Computed values

[the Bethe-Salpeter equation (on r2SCAN's bands)] MgS in F-43m: BSE-calculated electron–hole binding energy of the lowest-lying spin-singlet exciton = 0.283 eV, energy offset ΔE of the lowest optically bright exciton from the lowest singlet state = 0.000 meV, offset above S1 of the lowest singlet exciton that is not optically dark = 0.000 meV, total oscillator strength density of the lowest-lying bright exciton = 4.40 per nm³, oscillator strength of the first bright exciton along its strongest polarization direction = 4.4 per nm³, ΔEST = 35.4 meV
[the Bethe-Salpeter equation (on r2SCAN's bands)] TiSrLi2O4 in I-42m: BSE-calculated electron–hole binding energy of the lowest-lying spin-singlet exciton = 1.860 eV, energy offset ΔE of the lowest optically bright exciton from the lowest singlet state = 174 meV, offset above S1 of the lowest singlet exciton that is not optically dark = 174 meV, ΔEST = 268.6 meV
[the Bethe-Salpeter equation (on r2SCAN's bands)] bertrandite Be4Si2O9H2: BSE-calculated electron–hole binding energy of the lowest-lying spin-singlet exciton = 0.990 eV, energy offset ΔE of the lowest optically bright exciton from the lowest singlet state = 0.000 meV, offset above S1 of the lowest singlet exciton that is not optically dark = 0.000 meV, ΔEST = 292.8 meV
[the Bethe-Salpeter equation (on r2SCAN's bands)] Cs2CuVS4 in Fddd, gap: HSE06: BSE-calculated electron–hole binding energy of the lowest-lying spin-singlet exciton = 1.182 eV, ΔEST = 115.3 meV
[the Bethe-Salpeter equation (on r2SCAN's bands)] double perovskite barium indium niobate: BSE-calculated electron–hole binding energy of the lowest-lying spin-singlet exciton = 1.061 eV, energy offset ΔE of the lowest optically bright exciton from the lowest singlet state = 498 meV, offset above S1 of the lowest singlet exciton that is not optically dark = 498 meV, total oscillator strength density of the lowest-lying bright exciton = 2.66 per nm³, oscillator strength of the first bright exciton along its strongest polarization direction = 2.7 per nm³, ΔEST = 266.5 meV
[the Bethe-Salpeter equation (on r2SCAN's bands)] La2CsI5 in I4/mcm: BSE-calculated electron–hole binding energy of the lowest-lying spin-singlet exciton = 0.243 eV, energy offset ΔE of the lowest optically bright exciton from the lowest singlet state = 93 meV, total oscillator strength density of the lowest-lying bright exciton = 0.93 per nm³, oscillator strength of the first bright exciton along its strongest polarization direction = 1.4 per nm³
[the Bethe-Salpeter equation (on r2SCAN's bands)] ScSr2KSe4 in Cmmm, gap: HSE06: BSE-calculated electron–hole binding energy of the lowest-lying spin-singlet exciton = 0.281 eV, energy offset ΔE of the lowest optically bright exciton from the lowest singlet state = 0.000 meV, total oscillator strength density of the lowest-lying bright exciton = 0.16 per nm³, oscillator strength of the first bright exciton along its strongest polarization direction = 0.5 per nm³
[the Bethe-Salpeter equation (on r2SCAN's bands)] WBiLuO6 in Cc: BSE-calculated electron–hole binding energy of the lowest-lying spin-singlet exciton = 0.694 eV, offset above S1 of the lowest singlet exciton that is not optically dark = 0.000 meV, ΔEST = 90.1 meV
[the Bethe-Salpeter equation (on r2SCAN's bands)] strontium fluorosilicate in Fm-3m, gap: HSE06: BSE-calculated electron–hole binding energy of the lowest-lying spin-singlet exciton = 2.104 eV, energy offset ΔE of the lowest optically bright exciton from the lowest singlet state = 826 meV, total oscillator strength density of the lowest-lying bright exciton = 7.75 per nm³, oscillator strength of the first bright exciton along its strongest polarization direction = 7.8 per nm³, ΔEST = 201.7 meV
[the Bethe-Salpeter equation (on r2SCAN's bands)] CdK2SiS4 in I-42m: BSE-calculated electron–hole binding energy of the lowest-lying spin-singlet exciton = 0.789 eV, energy offset ΔE of the lowest optically bright exciton from the lowest singlet state = 0.000 meV, total oscillator strength density of the lowest-lying bright exciton = 0.57 per nm³, oscillator strength of the first bright exciton along its strongest polarization direction = 0.9 per nm³, ΔEST = 404.6 meV
[the Bethe-Salpeter equation (on r2SCAN's bands)] SnHfBa2O6 in P4/mmm, gap: HSE06: BSE-calculated electron–hole binding energy of the lowest-lying spin-singlet exciton = 0.303 eV, energy offset ΔE of the lowest optically bright exciton from the lowest singlet state = 231 meV, ΔEST = 63.2 meV
[the Bethe-Salpeter equation (on r2SCAN's bands)] Ba2RaCl6 in Immm, gap: HSE06: BSE-calculated electron–hole binding energy of the lowest-lying spin-singlet exciton = 1.073 eV, energy offset ΔE of the lowest optically bright exciton from the lowest singlet state = 208 meV, ΔEST = 146.3 meV
[the Bethe-Salpeter equation (on r2SCAN's bands)] CsRbZrI6 in F-43m, gap: HSE06: BSE-calculated electron–hole binding energy of the lowest-lying spin-singlet exciton = 0.845 eV, energy offset ΔE of the lowest optically bright exciton from the lowest singlet state = 339 meV, total oscillator strength density of the lowest-lying bright exciton = 1.75 per nm³, oscillator strength of the first bright exciton along its strongest polarization direction = 1.8 per nm³, ΔEST = 128.0 meV
[the Bethe-Salpeter equation (on r2SCAN's bands)] BeB3O5F in Pc: BSE-calculated electron–hole binding energy of the lowest-lying spin-singlet exciton = 1.047 eV, offset above S1 of the lowest singlet exciton that is not optically dark = 0.000 meV, ΔEST = 153.9 meV
[the Bethe-Salpeter equation (on r2SCAN's bands)] trilithium vanadate in P6_3mc, gap: G0W0: BSE-calculated electron–hole binding energy of the lowest-lying spin-singlet exciton = 2.865 eV, energy offset ΔE of the lowest optically bright exciton from the lowest singlet state = 308 meV, total oscillator strength density of the lowest-lying bright exciton = 0.58 per nm³, oscillator strength of the first bright exciton along its strongest polarization direction = 0.9 per nm³, ΔEST = 381.8 meV
[the Bethe-Salpeter equation (on r2SCAN's bands)] LiSiBO4 in I-4, gap: G0W0: BSE-calculated electron–hole binding energy of the lowest-lying spin-singlet exciton = 1.278 eV, energy offset ΔE of the lowest optically bright exciton from the lowest singlet state = 0.000 meV, total oscillator strength density of the lowest-lying bright exciton = 1.22 per nm³, oscillator strength of the first bright exciton along its strongest polarization direction = 1.8 per nm³, ΔEST = 288.3 meV